Calculated properties

At the r2SCAN molecular dynamics level, one impact of a neutral 4 eV Xe atom on Pt(111) without adsorbates (incidence angle 45° from the surface normal, impact parameters 1.31 and 1.61 Å to two top-layer Pt atoms, slab at 0 K) (remark: one trajectory, not a mean) shows a maximum Xe penetration depth (measured from the highest target atom, negative above it) of -1.98 angstrom, a nearest approach of the impinging particle to any platinum atom of 2.47 angstrom and a highest recoil energy among the slab's platinum atoms of 0.22 eV.